Si, N at a substitutional site next to S at a substitutional site, charge +1, C3v symmetry, local vibrational mode: the only one, 2-fold degenerate / RPBE at r2SCAN's lattice / harmonic frequency calculated in the 64-atom host supercell with one k-point: 663 1/cm
a free-standing (-111) film of 8 cation layers cut from monoclinic (P21/c) Hf0.5Zr0.5O2, Hf and Zr in alternate planes, bare / LDA on r2SCAN+rVV10 geometries (remark: not checked against measurements) / surface energy σ (mean of both faces): 1.3 J/m^2 / relative energy with the bulk monoclinic (P21/c) phase set to zero: 229.8 meV per cation / absolute value of the vacuum-level discontinuity across the film: 0.03 eV
gas-phase ion-pair formation e⁻ + AlHPh → AlPh⁺ + H⁻ + e⁻ / CCSD(T)//ωB97X-D3(BJ) (remark: not checked against measurements) / 0 K thermochemical threshold energy: 8.91 eV
bcc W(110) with one adsorbed S atom per cell, 114 Å² surface cell / DFT-r2SCAN (remark: not checked against measurements) / share of surface-reflected electrons that conserve k∥: 0.85 / share of reflected electrons that change band: 0.12
gaseous HfCl2(NH2)2, name: diamidodichlorohafnium / r2SCAN-D4//ωB97X-D3(BJ) (remark: not checked against measurements) / vertical ionization potential: 9.43 eV / adiabatic ionization potential: 8.82 eV / EA (adiabatic): 0.20 eV / anion vertical electron detachment energy (VEDE): 1.78 eV
β-Si3N4(0001) with a NH2 coverage of 6.0 nm⁻² and a NH coverage of 6.0 nm⁻², etch step (*N)2(*NH)Si(NH2) + HF(g) + NH3(g) → (*N)(*NH)SiF(NH2) + *NH + NH3(g) (HF breaking the Si-N back bond (to *N), with NH3 as the proton's relay), periodic surface cell, 1.50 nm² in area / HSE06-D3(BJ)//r2SCAN+rVV10 (remark: r2SCAN+rVV10 missed its lab check on barriers; a better way to the gas may need less) / largest cumulative energy rise from any state to a later one on the reaction and desorption pathway: 1.88 eV
gaseous ZnMe2(py)⁺, doublet, cation of: dimethyl(pyridine)zinc / ωB97X-D3(BJ) / distance from the Zn centre to the nearest ligand C atom: 1.953 Å / max. central atom-ligand distance d(Zn-C): 2.242 Å / R_Zn–N: 1.986 Å / θ(C–Zn–C): 102 ° / min ∠C-Zn-N: 108 ° / largest C–Zn–N bond angle: 150 °
gas-phase reaction MoOCl4 + SiF(OH)(OSiH3)2 → MoO(OSiF(OSiH3)2)Cl3 + HCl, second reactant: a molecular model of a silanol beside a fluoride; surface modeled: silica / PW6B95-D3(BJ)//ωB97X-D3(BJ) (remark: not checked against measurements) / activation enthalpy at 298 K relative to the separated reactants on the singlet surface: 4.1 kJ mol⁻¹
B–O bond scission of BO* to B* + O* over the Al termination of Al3Ta(110) / harmonic transition-state theory on rev-vdW-DF2 (remark: this method missed its lab check on barriers) / log10 of the forward rate constant in s⁻¹ at 200 °C: -2.8 / log10 of the forward rate constant in s⁻¹ at 300 °C: -0.1 / log10 of the forward rate constant in s⁻¹ at 400 °C: 1.7 / lg(k_rev/s⁻¹) at 300 °C, site-normalised, unit coverages: 6.8
InMe3 adsorbed on α-cristobalite SiO2(101) with 4.9 Si-CH3 per nm², non-dissociative adsorption, θ = 0.61 nm⁻² / rev-vdW-DF2//r2SCAN+rVV10 (remark: not checked against measurements) / adsorption energy (negative if bound): -0.40 eV
gaseous Ru(CO)2(thf), name: dicarbonyl(tetrahydrofuran)ruthenium / ωB97M-V//ωB97X-D3(BJ) (remark: not checked against measurements) / adiabatic ionization potential: 6.23 eV
aluminum and niobium co-doped HfO2, monoclinic P21/c polymorph, 6.25% and 6.25% of cation sites respectively, fully relaxed, single Hf28Al2Nb2O64 SQS / DFT (LDA) (remark: not checked against measurements) / direction-averaged optical permittivity: 5.05
Re(0001) with its terrace covered by 1.0 F per nm², etch step *ReF5 + *F → ReF6(g) (the Re is an adatom, and takes F from the terrace), periodic surface cell, 1.05 nm² in area / r2SCAN+rVV10 (remark: the open-shell product is less sure) / zero-point correction to the reaction energy to the separated products: 0.01 eV
a-InGaZnO4, O atom (bonded to 2 In and 1 Ga; 3.82 Å from the defect) at an O vacancy holding one H (charge +1; as H on metal; the missing O was bonded to 3 In; nearest metals In at 2.0 Å, In at 2.1 Å, In at 2.3 Å, Zn at 3.1 Å and In at 3.1 Å) / DFT-r2SCAN (remark: such values missed their lab check; a learned potential made the glass) / NQCC C_Q for ¹⁷O: 5.21 MHz / asymmetry parameter η of the electric field gradient tensor: 0.50
Mo(110) with 0.9 Br per nm² on its terrace, etch step *MoBr + *Br → MoBr2(g) (the Mo is an adatom, and takes Br from the terrace), 1.12 nm² cell / rev-vdW-DF2//r2SCAN+rVV10 (remark: not checked against measurements; the initial surface has a lower form) / reaction energy, final state the adsorbed product in its most stable form found: 0.04 eV
the reaction MoH2Cp2* + H* → MoH2(Cp)* + CpH* on Mo/N-terminated β-Mo2N(001) / RPBE//rev-vdW-DF2 (remark: this method puts whole depositions too far uphill) / ΔE of reaction with adsorbates at infinite separation: -0.76 eV